DFT results

diffusion of the interstitial C in bulk fluorite CoSi2 / DFT (PBEsol) (remark: not checked against measurements; the defect's lowest form includes an antisite, and might come apart; some host atoms leave their sites in the lowest form) / migration barrier 1.54 eV
RuTi (Pm-3m), Pd diffusing by the vacancy mechanism, occupying the Ru lattice site, associated with a missing Ru atom / PBEsol on r²SCAN geometries (remark: not checked against measurements; an upper bound; activation energies built on it missed their lab check) / migration barrier (in all three dimensions) 4.04 eV / top of the highest hop in which the guest moves (above the lowest guest-vacancy pair) 3.67 eV
nickel monoaluminide (Pm-3m), Y diffusing by the vacancy mechanism, occupying the Al lattice site, associated with a missing Al atom / RPBE on r²SCAN geometries (remark: not checked against measurements; activation energies built on it missed their lab check) / migration barrier (in all three dimensions) 2.13 eV / top of the highest hop in which the guest moves (above the lowest guest-vacancy pair) 2.13 eV
Os (P63/mmc), Pt migration by the vacancy mechanism, on Os's site, paired with a vacancy of Os / r2SCAN meta-GGA (remark: not checked against measurements) / migration barrier (within the (001) plane) 3.25 eV / upper bound on the migration barrier (in all three dimensions) 3.43 eV / top of the highest hop in which the guest moves (above the lowest guest-vacancy pair) 2.52 eV / solute-vacancy binding energy (positive if they attract) 0.43 eV
rhodium aluminide (Pm-3m), Ni diffusing by the vacancy mechanism, occupying the Rh lattice site, associated with a missing Rh atom / r2SCAN meta-GGA (remark: not checked against measurements; an upper bound; activation energies built on it missed their lab check) / migration barrier (in all three dimensions) 3.59 eV / top of the highest hop in which the guest moves (above the lowest guest-vacancy pair) 3.00 eV
fluorite calcium fluoride, migration of the Sn(Ca)–Va(Ca) pair, path: the lowest for long-range travel, charge 0 / DFT (PBEsol) (remark: not checked against measurements) / migration barrier 1.82 eV
diffusion of the pair of substitutional Al and a vacancy on Ni sites along the (011) twin boundary in MnP-type NiSi / DFT (PBEsol) (remark: not checked against measurements; a path might leave an antisite behind) / migration barrier (along [100]) 2.11 eV / migration barrier (along [01-1]) 2.15 eV / migration barrier in the easiest direction minus the bulk's -0.07 eV / migration barrier in the easiest direction minus the bulk's, plus the segregation energy -0.81 eV
diffusion of the pair of substitutional As and a vacancy on Si sites along the (211) twin boundary in C11b MoSi2 / r2SCAN meta-GGA (remark: not checked against measurements) / migration barrier (along [1-20]) 1.50 eV / migration barrier (along [21-5]) 1.50 eV / migration barrier in the easiest direction minus the bulk's 0.59 eV
zirconium carbide (Fm-3m), K diffusing by the vacancy mechanism, occupying the Zr lattice site, associated with a missing Zr atom / RPBE on r²SCAN geometries (remark: not checked against measurements; a lower path may be missing; activation energies built on it missed their lab check) / migration barrier (in all three dimensions) 4.49 eV / top of the highest hop in which the guest moves (above the lowest guest-vacancy pair) 4.49 eV
tantalum diboride (P6/mmm), Ge(i) migration / RPBE on r²SCAN geometries (remark: not checked against measurements) / migration barrier (within the (001) plane) 2.77 eV / upper bound on the migration barrier (in all three dimensions) 3.74 eV / solution energy at the highest saddle (against bulk Ge) 12.26 eV / energy of the true interstitial above the lowest form, where it takes a host atom's site 3.24 eV / migration barrier as a true interstitial, never resting on a host atom's site 0.40 eV
tungsten mononitride (Pm-3m), Re(i) migration / optB86b-vdW on r²SCAN geometries (remark: not checked against measurements) / migration barrier (in all three dimensions) 5.12 eV / solution energy at the highest saddle (against bulk Re) 6.43 eV / energy of the true interstitial above the lowest form, where it takes a host atom's site 0.23 eV / migration barrier as a true interstitial, never resting on a host atom's site 9.16 eV
niobium (Im-3m), migration of the Pd(Nb)–Va(Nb) pair, path: the lowest for long-range travel / RPBE (remark: an unconfirmed saddle) / migration barrier 1.04 eV
Ti2AlC (P63/mmc), Ni(i) migration / optB86b-vdW on r²SCAN geometries (remark: not checked against measurements) / migration barrier (within the (001) plane) 0.65 eV / upper bound on the migration barrier (in all three dimensions) 5.73 eV / solution energy at the highest saddle (against bulk Ni) 0.61 eV
Ti (P63/mmc), Rh migration by the vacancy mechanism, on Ti's site, paired with a vacancy of Ti / r2SCAN meta-GGA (remark: not checked against measurements; a lower path may be missing) / migration barrier (in all three dimensions) 0.75 eV / top of the highest hop in which the guest moves (above the lowest guest-vacancy pair) 0.75 eV
trimolybdenum silicide (Pm-3n), Ni diffusing by the vacancy mechanism, occupying the Mo lattice site, associated with a missing Mo atom / r2SCAN meta-GGA (remark: not checked against measurements; an upper bound; activation energies built on it missed their lab check) / migration barrier (in all three dimensions) 2.07 eV / top of the highest hop in which the guest moves (above the lowest guest-vacancy pair) 0.95 eV
Ta2N (P-31m), W migration by the interstitial mechanism / HSE06 on r²SCAN geometries (remark: not checked against measurements; a hybrid on so coarse a k-mesh is unreliable in a metal) / migration barrier (within the (001) plane) 2.20 eV
bixbyite scandium oxide, La(i) migration, path: the lowest for long-range travel, charge +3 / r2SCAN meta-GGA (remark: not checked against measurements) / migration barrier 2.70 eV
diffusion of the interstitial B in bulk fluorite NiSi2 / DFT (PBEsol) (remark: not checked against measurements; some host atoms leave their sites in the lowest form) / migration barrier 0.07 eV
diffusion of the pair of substitutional Ru and a vacancy on Al sites along the Σ5 (310)[001] symmetric tilt grain boundary in CsCl-type IrAl / r2SCAN meta-GGA (remark: not checked against measurements; not relaxed in its magnetic state) / migration barrier (along [001]) 0.97 eV
NbSi2 (P6222), In migration by the interstitial mechanism / RPBE on r²SCAN geometries (remark: not checked against measurements) / migration barrier (along [001]) 1.88 eV / migration barrier (in all three dimensions) 2.16 eV / solution energy at the highest saddle (against bulk In) 6.72 eV
diffusion of the pair of substitutional S and a vacancy on Si sites along the coincidence interface of tetragonal MoSi2(110) with Ta-terminated WC-type TaN(0001), near-coincidence 4:9 cell, rotated through 0.1°, TaN layer under 2.8% and 2.5% in-plane strain / r2SCAN meta-GGA (remark: this method missed its lab check; an idealized interface) / migration barrier (along [-111]) 2.91 eV / migration barrier (in the plane, perpendicular to [-111]) 3.07 eV / migration barrier in the easiest direction minus the bulk's 1.76 eV / migration barrier in the easiest direction minus the bulk's, plus the segregation energy -0.34 eV
diffusion of the pair of substitutional Cl and a vacancy on N sites in bulk WC-type TaN / DFT (PBEsol) (remark: not checked against measurements; not relaxed in its magnetic state) / migration barrier 3.74 eV
titanium diboride (P6/mmm), In(i) migration / PBEsol on r²SCAN geometries (remark: not checked against measurements) / migration barrier (within the (001) plane) 3.59 eV / upper bound on the migration barrier (in all three dimensions) 3.83 eV / energy of the true interstitial above the lowest form, where it takes a host atom's site 3.33 eV / migration barrier as a true interstitial, never resting on a host atom's site 0.26 eV
divanadium nitride (P-31m), Zn diffusing by the vacancy mechanism, occupying the V lattice site, associated with a missing V atom / PBEsol on r²SCAN geometries (remark: not checked against measurements; a structure wasn't relaxed in its final electronic state; activation energies built on it missed their lab check) / migration barrier (within the (001) plane) 2.77 eV / upper bound on the migration barrier (in all three dimensions) 2.93 eV / top of the highest hop in which the guest moves (above the lowest guest-vacancy pair) 0.59 eV
diffusion of the pair of substitutional C and a vacancy on N sites along the Σ5 (210)[001] symmetric tilt grain boundary in rock-salt TiN / DFT (PBEsol) (remark: not checked against measurements) / migration barrier (along [001]) 3.12 eV / migration barrier (along [1-20]) 3.48 eV / migration barrier in the easiest direction minus the bulk's -1.30 eV / migration barrier in the easiest direction minus the bulk's, plus the segregation energy -1.33 eV
diffusion of the pair of substitutional S and a vacancy on Si sites in bulk C54 TiSi2 / DFT (PBEsol) (remark: the same calculation in r2SCAN missed its lab check) / migration barrier 0.98 eV
ditungsten carbide (P-31m), Sb(i) migration / RPBE on r²SCAN geometries (remark: not checked against measurements; a lower, disordered structure isn't counted) / migration barrier (within the (001) plane) 0.80 eV / upper bound on the migration barrier (in all three dimensions) 2.82 eV / solution energy at the highest saddle (against bulk Sb) 9.19 eV
zinc-blende gallium phosphide, Au(i) migration, path: the lowest for long-range travel, charge +1 / HSE06 hybrid DFT (remark: not checked against measurements) / migration barrier 0.48 eV
hafnium diboride (P6/mmm), Mo(i) migration / HSE06 on r²SCAN geometries (remark: not checked against measurements; a lower path may be missing; a hybrid on so coarse a k-mesh is unreliable in a metal) / migration barrier (within the (001) plane) 2.29 eV
diniobium nitride (P-31m), In(i) migration / optB86b-vdW on r²SCAN geometries (remark: not checked against measurements; a lower, disordered structure isn't counted) / migration barrier (within the (001) plane) 0.50 eV / migration barrier (in all three dimensions) 1.96 eV / solution energy at the highest saddle (against bulk In) 8.99 eV / energy of the true interstitial above the lowest form, where it takes a host atom's site 0.00 eV / migration barrier as a true interstitial, never resting on a host atom's site 0.50 eV
Ni2Si (Pnma), Ru migration by the interstitial mechanism, axes b < a < c / PBEsol on r²SCAN geometries (remark: not checked against measurements) / migration barrier (along [010]) 1.93 eV / solution energy at the highest saddle (against bulk Ru) 5.18 eV
Ta4N5 (I4/m), Fe(i) migration / r2SCAN meta-GGA (remark: not checked against measurements; a lower path may be missing) / migration barrier (in all three dimensions) 4.74 eV / solution energy at the highest saddle (against bulk Fe) 6.63 eV